DFT results

formula  symmetry  case  theory  result  experiment
Ba2Pt3PdGa4  C222  Pd_Ga[0] defect (site 1 of 3), 30-atom cell  r2SCAN+SOC  N(E) within ~0.4 eV of EF 0.481 states/eV per atom  -
Hf4SiC2  P21/m  Ge substituting for C, 1 in 8  HSE12s  N(E) within ~0.4 eV of EF 0.332 states/eV per atom  -
L12 FePd3  Pm-3m  Zn substituting for Pd, 1 in 24  MACE-MPA-0 (machine-learned potential)  substitutional energy -0.65 eV  -
TaZnAl2  P4/mmm  -  LDA  N(E) within ~0.4 eV of EF 0.451 states/eV per atom  -
Pt4Ag2Se5S  Cm  -  HSE06  mh* (harmonic average over directions) 1.149 m_0; Pt2AgSe3–Pt2AgS3 mixing energy (P-3m1 endmembers as reference) 2.930 meV per atom  -
La3Al2  P4/mbm  Ca substituting for La (6-fold site), 1 in 18  HSE06  N(E) within ~0.4 eV of EF 0.900 states/eV per atom  -
ScPtPdIn(110) surface  F-43m  6.9 Å film  HSE06  calculated VBM–CBM gap 0.00 eV  -
Au  R-3m  (0001) surface, 21.4 Å film  PET-MAD-S 1.6 (machine-learned potential)  surface formation energy 0.76 J/m^2  Au (Fm-3m): mean surface energy 1.35 J/m² (solid-vapor)
Sr2As  I4/mmm  v_Sr[0] defect (9-fold site), 30-atom cell  r2SCAN  displacement d_max of the most displaced host atom 0.344 Å  -
In4Al4N2AsP5  Imm2  -  PET-MAD-S 1.6 (machine-learned potential)  cell volume per atom 20.4 Å3/atom  -
V4InC2As  P-6m2  Ti_V defect (site 2 of 2), 1 in 16  r2SCAN+rVV10  N(E) within ~0.4 eV of EF 0.580 states/eV per atom  -
NbFe4Pt5  P4/mmm  -  MACE-MPA-0 (machine-learned potential)  cell volume per atom 14.5 Å3/atom  -